GGA-PBEsol gives Na (space group I4/mmm) a density of states N(E) averaged over approximately E_F ± 0.2 eV of 0.457 states/eV per atom, an average electron speed at the Fermi level of 10.71 10⁵ m/s, a G_Hill of 2.80 GPa, a Hill-averaged Young's modulus of 7.50 GPa, a C11 of 8.73 GPa and a C12 of 7.56 GPa. Measurements on Na (bcc, Im-3m) find a shear modulus of 2.52 GPa and a Young's modulus of 6.8 GPa (298 K).